DFT results

Mn2SiSe4 olivine / r²SCAN / Bader partial charge averaged over Mn sites 1.20 e / Bader partial charge averaged over Si sites 2.21 e / Bader partial charge averaged over Se sites -1.15 e
CuCrHfS4 in P2 / r²SCAN / Bader partial charge averaged over Cu sites 0.62 e / Bader partial charge averaged over Cr sites 1.39 e / Bader partial charge averaged over Hf sites 2.22 e / Bader partial charge averaged over S sites -1.05 e
La2 P1 Pd2 Si1 in P-6m2 / r²SCAN / Bader partial charge averaged over La sites 1.65 e / Bader partial charge averaged over Pd sites -0.84 e / Bader partial charge averaged over Si sites -0.56 e / Bader partial charge averaged over P sites -1.04 e
Hg1 I6 Pb1 Tl2 in P1 / r2SCAN+rVV10 / Bader partial charge averaged over Tl sites 0.63 e / Bader partial charge averaged over Pb sites 0.98 e / Bader partial charge averaged over Hg sites 0.49 e / Bader partial charge averaged over I sites -0.46 e
Pd1 S8 V4 in P6_3/mmc / r²SCAN / Bader partial charge averaged over Pd sites 0.49 e / Bader partial charge averaged over V sites 1.45 e / Bader partial charge averaged over S sites -0.79 e
B19 WIr in Pmma / r²SCAN / Bader partial charge averaged over W sites 0.92 e / Bader partial charge averaged over Ir sites -0.92 e
Cu1 Nb1 Pt1 Rh1 in I-4m2 / r²SCAN / Bader partial charge averaged over Nb sites 1.54 e / Bader partial charge averaged over Rh sites -0.55 e / Bader partial charge averaged over Pt sites -1.01 e / Bader partial charge averaged over Cu sites 0.02 e
Ac2 K3 Te6 Y1 in C2/m / r2SCAN+rVV10 / Bader partial charge averaged over K sites 0.80 e / Bader partial charge averaged over Y sites 1.90 e / Bader partial charge averaged over Ac sites 1.92 e / Bader partial charge averaged over Te sites -1.35 e
O12 Ra4 Ru3 Zr1 in R-3m / r²SCAN / Bader partial charge averaged over Ra sites 1.65 e / Bader partial charge averaged over Zr sites 2.60 e / Bader partial charge averaged over Ru sites 1.73 e / Bader partial charge averaged over O sites -1.20 e
Bi in Pmmn / r2SCAN+rVV10 / Bader partial charge averaged over Bi sites 0.00 e
Ba2 Cu1 Pt3 Zn4 in P-4m2 / r²SCAN / Bader partial charge averaged over Ba sites 1.30 e / Bader partial charge averaged over Pt sites -1.18 e / Bader partial charge averaged over Cu sites -0.19 e / Bader partial charge averaged over Zn sites 0.29 e
Ca2 In1 Ir2 Sn3 in Cm / r²SCAN / Bader partial charge averaged over Ca sites 1.39 e / Bader partial charge averaged over Ir sites -1.60 e / Bader partial charge averaged over In sites 0.15 e / Bader partial charge averaged over Sn sites 0.09 e
C32H32N2O3 in C2 / r2SCAN+rVV10 / Bader partial charge averaged over C sites 0.05 e / Bader partial charge averaged over H sites 0.14 e / Bader partial charge averaged over O sites -1.22 e / Bader partial charge averaged over N sites -1.34 e
Co1 Sn3 V12 in Pmmm / r²SCAN / Bader partial charge averaged over V sites 0.42 e / Bader partial charge averaged over Co sites -1.29 e / Bader partial charge averaged over Sn sites -1.24 e
Ag1 F6 Hg2 in P4_2/mnm / r²SCAN / Bader partial charge averaged over Ag sites 1.29 e / Bader partial charge averaged over Hg sites 1.36 e / Bader partial charge averaged over F sites -0.67 e
Hf2 Mn1 Zr1 in P4/mmm / r²SCAN / Bader partial charge averaged over Hf sites 0.22 e / Bader partial charge averaged over Zr sites 0.37 e / Bader partial charge averaged over Mn sites -0.81 e
Mn4 Pt15 Zn1 in P4/mmm / r²SCAN / Bader partial charge averaged over Mn sites 1.13 e / Bader partial charge averaged over Pt sites -0.35 e / Bader partial charge averaged over Zn sites 0.80 e
Ag1 K1 O1 in I4/mmm / r²SCAN / Bader partial charge averaged over K sites 0.82 e / Bader partial charge averaged over Ag sites 0.33 e / Bader partial charge averaged over O sites -1.15 e
Ba1 H1 I2 in C2/m / r2SCAN+rVV10 / Bader partial charge averaged over Ba sites 1.51 e / Bader partial charge averaged over H sites -0.02 e / Bader partial charge averaged over I sites -0.75 e
Au3 La4 Pd1 in Pmm2 / r²SCAN / Bader partial charge averaged over La sites 1.46 e / Bader partial charge averaged over Pd sites -1.38 e / Bader partial charge averaged over Au sites -1.49 e
Cr2 Na3 P3 S12 in P2_1/c / r²SCAN / Bader partial charge averaged over Na sites 0.89 e / Bader partial charge averaged over Cr sites 1.41 e / Bader partial charge averaged over P sites 1.62 e / Bader partial charge averaged over S sites -0.86 e
AmTc2O8 in P-3m1 / r2SCAN+rVV10 / Bader partial charge averaged over Am sites 2.14 e / Bader partial charge averaged over Tc sites 2.55 e / Bader partial charge averaged over O sites -0.90 e
Al1 Ba2 Bi1 Se5 in Cmc2_1 / r2SCAN+rVV10 / Bader partial charge averaged over Ba sites 1.46 e / Bader partial charge averaged over Bi sites 1.16 e / Bader partial charge averaged over Al sites 2.18 e / Bader partial charge averaged over Se sites -1.25 e
Pd7 Sb2 Y1 in I4/mmm / r²SCAN / Bader partial charge averaged over Y sites 1.74 e / Bader partial charge averaged over Pd sites -0.41 e / Bader partial charge averaged over Sb sites 0.56 e